Q: What does PBEsol on HSE06 geometries give for gallium-site manganese next to gallium-site cadmium (MnGa–CdGa) in hexagonal gallium nitride (charge 0, spin 3/2, about Cs symmetry, nucleus: Ga with 4 N at 1.93 to 1.96 Å, 3.21 Å from the atom with the most spin, mean of 2 alike)?
A: The e²qQ/h for ⁶⁹Ga is 13.4 MHz and the atomic spin population (Voronoi partitioning) is 0.016 electrons.